DFT results

PET-OMAD-S (machine-learned potential) gives Ga2Al2P3Sb (#5) (with the lattice vectors of Ga2Al2As3Sb) a softest optical mode frequency at q = 0 (negative if unstable) of 94.90 cm^-1.
PBEsol gives BaMgS2O8 (#148) a softest optical mode frequency at q = 0 (negative if unstable) of 91.63 cm^-1, an average electronic part of the relative permittivity of 2.805, a κL (⊥ c, 300 K) of 2.406 W m⁻¹ K⁻¹, a mean long-wavelength refractive index of 1.675 and a signed birefringence (nε − nω) of -0.034.
r2SCAN predicts that NbMoN (#129) (under biaxial strain of -1% in the (001) plane) has a softest optical mode frequency at q = 0 (negative if unstable) of 144.5 cm^-1.
HSE06 gives Ca2SnO4 (Pbam) (+3% biaxial strain in the (001) plane, other dimensions held) a softest optical mode frequency at q = 0 (negative if unstable) of 95.12 cm^-1.